| Crystal | Case | Theory | Hirshfeld charge on the reacting Ti atom in the transition state [e] | E$_{HOMO}$ (slab, vs. vacuum, after reaction, any gas product removed) [eV] | Vacuum-referenced LUMO level of the slab after the step and desorption of any gaseous product [eV] | Post-step minus pre-step surface dipole moment per cell (outward positive, any released gas excluded) [e Å] |
|---|---|---|---|---|---|---|
| α-cristobalite SiO2(101) with 4.9 single silanols per nm² | reaction O-H* + TiCp(OMe)3 → O-Ti(C5H5)(OMe)2* + MeOH (first ligand exchange), 1.63 nm² cell | r2SCAN+rVV10 | 0.92 | -6.35 | -2.30 | 0.75 |